First-principles data

At the DFT-r2SCAN level, trigonal SnPb2P2Se6 (space group #143) shows a K0 of 34 GPa.
At the PET-OMat-S (machine-learned potential) level, orthorhombic La5RuSn2 (space group #55) shows a K0 of 45 GPa.
At the PET-MAD-S 1.6 (machine-learned potential) level, orthorhombic LaPtGe2 (space group #63) shows a K0 of 87 GPa.
At the DFT-PBEsol level, hexagonal Ta2NbVN4 (space group #187) shows a K0 of 348 GPa.